Ca2Pd (#189) by DFT-r2SCAN => volume 27 Å³ per atom
NbRuIrZn (#216) by DFT-r2SCAN => volume 15 Å³ per atom
Y5PtSb2 (Pnma) by r2SCAN+rVV10 => volume 27 Å³ per atom
CaPdGa4 (#51) by DFT-r2SCAN => volume 19 Å³ per atom
Sr2IrZn7 (#115) by DFT-r2SCAN => volume 19 Å³ per atom
La2Ru3PtGe4 (P-4m2) by DFT-r2SCAN => volume 19 Å³ per atom
Li3Ac2InPb4 (#115) by DFT-r2SCAN => volume 27 Å³ per atom
Fr4As2S5 (#8) by r2SCAN+rVV10 => volume 39 Å³ per atom
Ba10Sn5Te14S6 (#6) by r2SCAN+rVV10 => volume 37 Å³ per atom
Fr2CuH3 (C2/c) by DFT-r2SCAN => volume 26 Å³ per atom
Hf3AuN (#221) by DFT-r2SCAN => volume 17 Å³ per atom
La6Sb2Te3S (#12) by r2SCAN+rVV10 => volume 33 Å³ per atom
TbCr4Al8 (#139) by DFT-r2SCAN => volume 16 Å³ per atom
InAlSe2 (P-1) by r2SCAN+rVV10 => volume 27 Å³ per atom
Ta5Mo2 (#2) by DFT-r2SCAN => volume 17 Å³ per atom
K3Dy2TmSe6 (#12) by r2SCAN+rVV10 => volume 28 Å³ per atom
GeSiON2 (#8) by DFT-r2SCAN => volume 13 Å³ per atom
LaPt5Al2 (#71) by DFT-r2SCAN => volume 18 Å³ per atom
K4MgCdSn2 (#187) by DFT-r2SCAN => volume 36 Å³ per atom
Zr4VFe5 (P4/mmm) by DFT-r2SCAN => volume 16 Å³ per atom
Sr2Pt4GaSb3 (#115) by DFT-r2SCAN => volume 22 Å³ per atom
La3Ga2Al9 (#71) by DFT-r2SCAN => volume 21 Å³ per atom
Ba2YO3F (P4/nmm) by DFT-r2SCAN => volume 19 Å³ per atom
Cs5CuO2Se (P4/mmm) by r2SCAN+rVV10 => volume 35 Å³ per atom